Calculations on orthorhombic LiTlUS3 (space group Cmcm) with r²SCAN yield an atomic volume of 24.8 A^3/atom. Calculations on monoclinic SiBiP (space group Cc) with r²SCAN+rVV10 yield a plasma energy of 5.13 eV, a Fermi-surface rms average of vF of 13.9 ×10⁵ m/s, a bulk resistivity × electron mean free path of 26.0 ×10⁻¹⁶ Ω m², an ωp,min of 0.37 eV, a largest intraband plasma frequency of 6.55 eV and a ρλ along the most favorable axis of 16.3 ×10⁻¹⁶ Ω m². With r²SCAN+U, we obtain for monoclinic Mg2NiNb2O8 (space group C2/c) a me* (DOS) of 7.6 m_0, a 300 K effective density of conduction-band states NC of 5.3e+20 per cm³, an energy offset of the next same-spin conduction band of 0.00 eV, a spin splitting between the conduction band edges of 0.33 eV, a valence-band hole effective mass of 3.0 m_0 and a density of states effective mass of holes of 2.8 m_0. With r²SCAN+U+rVV10, we obtain for monoclinic FeSbO2Br (space group P2_1) a n(Fe 3d) per atom summed over filled states of 6.2, an occupied Fe 3d band center relative to the valence band maximum of -3.97 eV, a n(Sb 5s) per atom summed over filled states of 1.6, an occupied Sb 5s band center relative to the valence band maximum of -7.05 eV, a n(Sb 5p) per atom summed over filled states of 1.5 and an occupied Sb 5p band center relative to the valence band maximum of -4.57 eV.